Computed values

r2SCAN+rVV10 predicts that the reaction HfCpCl3 → Hf(C5H5)Cl2* + Cl* (HfCpCl3 = trichloro(cyclopentadienyl)hafnium) on clean Ru(0001) (1.01 nm² surface unit cell) has a Bader charge of the reacting Ru atom at the transition state of -0.12 e, a Bader charge of the reacting Hf atom at the transition state of 1.99 e and a Bader charge of the reacting Cl atom at the transition state of -0.54 e.